Computed values

## alpha-alumina [R-3c, No. 167], Ge–vacancy complex (GeAl–VO), charge 0, spin 1/2, about C1 symmetry, nucleus: O with 3 Al at 1.84 to 1.97 Å and 1 Ge at 1.95 Å, 1.95 Å from the atom with the most spin
r2SCAN on HSE06 geometries results
remark: in a test radical the isotropic part was over 25% off the all-electron value
isotropic ¹⁷O hyperfine constant A_iso: -55.6 MHz
¹⁷O axial hyperfine parameter b with A∥ = a + 2b: -7.62 MHz

## decomposition of adsorbed Si(CH3)3(OC(CH3)(CHC(CH3)(O))) to adsorbed acetylacetonate and adsorbed Si(CH3)3 on Ir(111), acac: acetylacetonate
RPBE//rev-vdW-DF2 results
remark: the reactant is unbound in this method, so this means little
energy barrier for the surface reaction from the adsorbed initial state: 1.39 eV

## subsurface interstitial C under the Si-terminated NiSi2(111) surface, 2.0 C atoms/nm², most stable site 2.58 to 5.16 Å deep
rev-vdW-DF2 results
remark: a whole plane shifted sideways, so it may depend on the slab's size
largest host-lattice atomic displacement u_max: 0.68 angstrom
host strain energy E_strain: 1.96 eV

## bare Mo(110) surface, bis(ethylcyclopentadienyl)ruthenium adsorbed on a full inhibitor layer of acetic acid (bound by AcOH → C2H3O* + O* + ½ H2; 3.9 per nm²), less one molecule per cell,, simulation cell cross-section 1.54 nm²
transition-state theory on rev-vdW-DF2//r2SCAN+rVV10 results
remark: not checked against measurements; with estimated vibrations
Arrhenius activation energy of molecular desorption at 250 °C: 0.93 eV
log10 of the rate coefficient for molecular desorption in s⁻¹ at 150 °C: 7.1
log10 of the rate coefficient for molecular desorption in s⁻¹ at 250 °C: 9.3
log10 of the rate coefficient for molecular desorption in s⁻¹ at 350 °C: 10.7

## supported Ta_5 cluster on bare TiC(100), before reaction with the surface
r2SCAN+rVV10 results
remark: this method missed its lab check; rests on an intact structure that is metastable against reacting with the surface
energy of the heaped or upright form less the flat-lying form: 0.26 eV

## In-Ga-Zn oxide (amorphous, 1:2:1 metal atomic ratio), O atom (bonded to 2 In and 1 Ga; 2.99 Å from the defect) at an O vacancy holding one H (charge +1; as H on metal; the missing O was bonded to 2 In and 1 Ga; nearest metals In at 2.0 Å, In at 2.1 Å, Ga at 3.0 Å, In at 3.3 Å and Zn at 3.3 Å)
HSE06 on r2SCAN geometries results
remark: such values missed their lab check; a learned potential made the glass
¹⁷O NMR quadrupolar coupling parameter C_Q: 6.42 MHz

## amorphous In-Ga-Zn oxide (In:Ga:Zn = 1:3:6), Ga atom (neighbours O at 1.82, 1.84 and 1.88 Å; nearest metal Ga at 2.72 Å; 2.82 Å from the defect) with the most spin in its sphere at an O vacancy holding one H (charge 0; as H on metal; the missing O was bonded to 1 Ga and 3 Zn; nearest metals Ga at 1.8 Å, Zn at 1.9 Å, Zn at 2.4 Å, Zn at 2.7 Å and Ga at 2.9 Å)
LAK on r2SCAN geometries results
remark: not checked against measurements; a learned potential made the glass; it may ionize in a larger cell; the isotropic part lacks core polarization; this form is never the stable one in HSE06
isotropic ⁶⁹Ga hyperfine interaction A_iso: 1350 MHz
⁶⁹Ga principal hyperfine coupling (smallest in magnitude): 1296 MHz
⁶⁹Ga HFC tensor principal value of intermediate magnitude: 1300 MHz
principal ⁶⁹Ga hyperfine coupling constant of largest magnitude: 1455 MHz

## low-density amorphous InGaZnO4 (4.75 g/cm³), Zn atom (bonded to 4 O at 1.89 to 2.08 Å), quenched sample no. 3, free of defects
r2SCAN with semicore states results
remark: such values missed their lab check; a learned potential made the glass; the sign means little, as η is near 1
C_Q (e²qQ/h) of ⁶⁷Zn: -21.9 MHz

## gallium arsenide (GaAs) [F-43m, No. 216], bismuth on an arsenic site at a coherent twin boundary (CTB) on (111), rotation twin boundary, defect charge 0, with respect to the same defect in the bulk
HSE06 on r2SCAN geometries (VASP) results
remark: not checked against measurements
segregation energy in a hexagonally stacked layer 1.2 Å from the fault centre towards the cation face: -0.026 eV
site energy E_site in cubic (ABC) stacking at a distance of 2.1 Å from the central plane of the fault in the anion-face direction: -0.006 eV

## Mo2Hf [Fd-3m, No. 227]
RPBE + Boltzmann transport results
remark: the same calculation in r2SCAN missed its lab check
intrinsic (phonon-limited) resistivity ρ at 295 K: 12.7 micro-ohm cm
intrinsic (phonon-limited) resistivity ρ at 373 K: 16.4 micro-ohm cm
intrinsic (phonon-limited) resistivity ρ at 673 K: 30.7 micro-ohm cm

## substitutional hydrogen on an oxygen site, H_O, in amorphous indium gallium zinc oxide (In:Ga:Zn = 1:4:1), defect charge -1, Ga–H bond of 1.57 Å, H to nearest O 2.52 Å
DFT (r2SCAN) results
remark: a learned potential made the glass; this method's wavenumbers just missed their lab check
top harmonic frequency among the H vibrations: 1878 cm⁻¹
Bader charge of H: -0.43 e

## interstitial hydrogen in amorphous indium gallium zinc oxide (In:Ga:Zn = 2:1:1), 171-atom cell, configuration 6
HISS + transition-state theory with r2SCAN prefactors results
remark: a learned potential made the glass; the activation energy is too high, to judge by measurements
log10 of the defect diffusion coefficient in cm²/s for charge state +1 at 100 °C: -18.6
log10 of the defect diffusion coefficient in cm²/s for charge state +1 at 200 °C: -14.8
log10 of the defect diffusion coefficient in cm²/s for charge state +1 at 300 °C: -12.3
log10 of the defect diffusion coefficient in cm²/s for charge state +1 at 400 °C: -10.6

## amorphous SiO2 with a methylated surface, used as a model of SiOCH, having 2.8 Si-CH3 and 1.4 OH per square nanometer, reaction O-H* + Ru(cymene)(chd) → O-Ru(cymene)(chd·H)* (Ru(cymene)(chd) = (1,3-cyclohexadiene)(p-cymene)ruthenium), simulation cell cross-section 1.45 nm²
rev-vdW-DF2//r2SCAN+rVV10 results
remark: r2SCAN+rVV10 missed its lab check on barriers; a lower path may exist; one patch of a glass that a learned potential made; the slab may have a lower form
surface reaction barrier starting from the adsorbed state: 0.92 eV
apparent activation energy relative to the separated reactants: 0.12 eV

## gas-phase reaction Al(CH3)BrCl → Al(CH3)Br + Cl
PBE0-D3(BJ) results
remark: not checked against measurements
ΔrH(298 K): 480.7 kJ/mol
reaction entropy change, ΔSr, at 298 K and 1 bar: 129 J/(mol K)

## InGaZnO4 in the R3m structure with 11.1% Ti occupancy of the In positions (dopant density 1.4×10²¹ cm⁻³), crystal with Ga and Zn in separate layers, periodic array of neutral dopants, at the undoped r2SCAN lattice, site symmetry m
DFT (r2SCAN) results
remark: not checked against measurements
spin magnetic moment per dopant atom: 0.65 Bohr magnetons

## YAl2 [Fd-3m, No. 227], Y–vacancy pair on the Al sublattice
DFT (r2SCAN) results
remark: not checked against measurements
pairing energy for Al vacancy and Y on Al's site (isolated defects minus complex): 0.57 eV

## anti-aligned bilayer ZrSe2 under interlayer sliding (initial stacking AbC AcB, final stacking AbC BaC), compressive normal stress of 4 GPa across the layers, letters run bottom to top, capital letters denote anions
DFT (LDA) results
remark: not checked against measurements
lattice constant (fixed at the monolayer value): 3.709 angstrom
change in the potential step ΔV = V(vacuum above) − V(vacuum below): -265.1 mV
switchable 2D sheet polarization (half the size of the change in dipole per area normal to the plane): 1.173 pC/m
interlayer sliding barrier: 34.10 meV per unit cell
interlayer sliding barrier per unit area: 2.862 meV/Å²
maximum shear stress along the interlayer sliding path: 670 MPa

## the reaction Ni(acac)* → Ni(CH3C(O)CHC(CH2)O)* + H* on Ni/Si-terminated NiSi(111), acac: acetylacetonate
optB88-vdW//rev-vdW-DF2 results
remark: the same calculation in rev-vdW-DF2 missed its lab check; the barrier may be far too high, as the path may not begin at the reactant's lowest pose
energy barrier for the surface reaction from the adsorbed initial state: 1.17 eV

## atomic O adsorbed on InP(100)-(2×2), ending in P dimers with one H each, coverage of 0.72 nm⁻²
HSE06-D3//r2SCAN+rVV10 results
remark: not checked against measurements; a bond of the surface opens
adsorption energy (negative if bound): -5.18 eV
E(adsorbate/surface) − E(surface) − ½E(O2): -2.47 eV

## Σ3 (111)[1-10] symmetric tilt grain boundary in CsCl-type NiAl
DFT (PBEsol) results
remark: not checked against measurements
separation energy: 3.84 J m⁻²

## amorphous Ga-Zn oxide (Ga:Zn = 2:1), Ga atom (with a share of the trapped electrons; neighbours O at 1.88, 1.90 and 1.99 Å; nearest metal Ga at 2.40 Å; 3.27 Å from the defect) at an O vacancy holding one H (charge -1; as H on metal; the missing O was bonded to 3 Ga; nearest metals Ga at 1.9 Å, Ga at 1.9 Å, Ga at 2.3 Å, Zn at 3.2 Å and Ga at 3.3 Å)
DFT (r2SCAN) results
remark: not checked against measurements; a learned potential made the glass; metals trap two of the electrons, and in HSE06 such forms are almost never as stable as charge +1; without the cell's charged background, about 0.2 eV higher per unit of positive charge; with the core hole its sign may differ
Ga 1s binding energy shift in the initial-state approximation, relative to the Ga mean in the pristine film: -0.17 eV
initial-state gallium 1s core-electron binding energy minus that of the same atom without the defect: -0.24 eV

## β-Pd3Nb, geometry optimized at the r²SCAN level, axis convention c < a < b
r2SCAN with spin–orbit coupling results
resistivity–mean free path product for transport along a, constant-λ approximation: 9.82 ×10⁻¹⁶ Ω m²
ρλ along the b axis at constant λ: 61.2 ×10⁻¹⁶ Ω m²
product of bulk resistivity and electron mean free path for current along c, with constant mean free path: 33.3 ×10⁻¹⁶ Ω m²
ratio λ/⟨σ⟩ of mean free path to direction-averaged conductivity (constant λ): 20.3 ×10⁻¹⁶ Ω m²

## amorphous In-Ga-Zn oxide (In:Ga:Zn = 3:2:1), O atom (neighbours Ga at 1.87 Å (which has 3 O), In at 2.06 Å (6 O), In at 2.11 Å (6 O); 3.18 Å from the defect) at an O vacancy holding one H (charge -1; as H on metal; the missing O was bonded to 3 In and 1 Ga; nearest metals Ga at 1.6 Å, In at 1.7 Å, In at 2.3 Å, In at 2.5 Å and Ga at 3.7 Å)
HSE06 ΔSCF on r2SCAN geometries results
remark: not checked against measurements; a learned potential made the glass; it may ionize in a larger cell; metals trap two of the electrons, and in HSE06 such forms are almost never as stable as charge +1; without the cell's charged background, about 0.2 eV higher per unit of positive charge
O 1s BE shift vs. mean O BE of the defect-free film: -0.80 eV

## Cu native-oxide surrogate, Cu2O(100) with 5.6 bridging OH per square nanometer, reaction Mo(MeCp)(CO)2(NO) → C8H6MoNO3* + H* (by C-H scission; Mo(MeCp)(CO)2(NO) = dicarbonyl(methylcyclopentadienyl)(nitrosyl)molybdenum), surface cell area 1.43 nm², p = 10 Pa
transition-state theory on rev-vdW-DF2//r2SCAN+rVV10 results
remark: this method missed its lab check on sticking probabilities; a lower path may exist; with estimated vibrations
log10 k_fwd (k_fwd in s⁻¹, adsorbed reactant) at 250 °C: -3.2

## intermediate 1 in the scission of the Ga-As bond of GaAs (cluster model Ga(OH)2(H2O)-AsH2) by the HF2⁻ anion in an aqueous medium, 3 further explicit waters, etchant at 1 mol/L, a path on which the metal first binds the new group; at this point: with the bond whole and a new group other than water on the metal
ωB97M-V/SMD//B3LYP-D4 results
Wiberg bond index (WBI) for the Ga-As bond to the departing group: 0.98
intrinsic atomic orbital partial charge on the central gallium atom: 1.10 e
IAO charge q(As) of the leaving atom: -0.12 e
Ga–F Wiberg index for the newly created bond: 0.51

## bare RuAl(110) surface, O atom (bonded to C) of intact adsorbed Co(CO)3(NO), surface coverage 1.00 nm⁻²
r2SCAN on r2SCAN+rVV10 geometries results
remark: at best metastable, as a reacted form is lower
Bader charge on O in the ground state: -1.13 e

## hydroxylated (-111) face of monoclinic-phase HfO2 bearing 2.3 terminal and 2.3 bridging OH groups per square nanometer, C atom (bonded to 2 H, C and Si) of intact adsorbed Si(nPr)(OMe)3, surface coverage 0.76 nm⁻²
PBEsol ΔSCF on r2SCAN+rVV10 geometries results
remark: its lab check passed, but had no case like this
C 1s BE (vs. E_vac of the adsorbate-free surface, one-point calibration to experiment): 288.97 eV

## a-In-Zn-O (cation ratio In:Zn = 1:2), O atom (bonded to 2 In and 2 Zn at 1.98 to 2.09 Å), quenched sample no. 2, free of defects
DFT (r2SCAN) results
remark: such values missed their lab check; a learned potential made the glass
¹⁷O NMR quadrupolar coupling parameter C_Q: 1.96 MHz
EFG asymmetry parameter η: 0.10

## the reaction CCCHCO* → CHCO* + C2* on W(110)
RPBE//rev-vdW-DF2 results
remark: not checked against measurements
ΔrE for separately adsorbed species: -0.96 eV

## aqueous-phase scission of the germanium–silicon bond in GeHF2-SiH3 (a molecular model for SiGe) by the HF2⁻ ion, 3 extra explicit H2O, [etchant] = 1 M, associative pathway
LC-ωPBE-D3(BJ)/SMD//B3LYP-D4 results
remark: this method missed its lab check; no saddle was found, so a constrained structure stands in for it
free energy of TS1 (Ge–F formation with H transfer) relative to the isolated reactants at 25 °C: 33.5 kJ/mol

## amorphous Si3N4 with 4.3 NH2 and 4.3 NH per nm², reaction [C6H4N3]* + MoO2Cl2 → Cl* + [C6H4N3]MoO2Cl at a full inhibitor layer of benzotriazole (bound by benzotriazole + NH2* → C6H4N3* + NH3; 3.4 per nm²), less one molecule per cell,, 1.16 nm² cell, gas at 10 Pa
transition-state theory on r2SCAN+rVV10 results
remark: not checked against measurements; from a constrained structure, not a true saddle; its edge-sharing tetrahedra may be unusually reactive; one patch of a glass that a learned potential made; the slab has a lower form; with estimated vibrations
log10 of the net turnover frequency in s⁻¹ at 250 °C, neglecting competing reactions: -1.5
log10 of the net turnover frequency in s⁻¹ at 400 °C, neglecting competing reactions: -1.2
log10 of the net turnover frequency in s⁻¹ at 550 °C, neglecting competing reactions: -1.0

## Mn_Al substitutional defect at the 180° DW on (10-10) in wz-AlN, zigzag IDB*, defect charge -1 e, 1 defect/93 Å² of domain wall, wall constrained to stay flat while moving
LDA on r2SCAN+rVV10 geometries results
remark: not checked against measurements
DW migration barrier, defect-free, same wall area: 2.976 eV